DFT results

r²SCAN run on SmNiZn (space group P-62m) finished: permittivity at 633 nm (ε1) = -3.0, permittivity at 633 nm (ε2) = 19